Calculations on In on Mg's site in MgZn7Se8 (F-43m) (an ordered alloy) with HSE06 yield an In–Se nearest-neighbour bond length for charge +1 of 2.57 Å and a displacement of In from the lattice site in charge state +1 of 0.02 Å.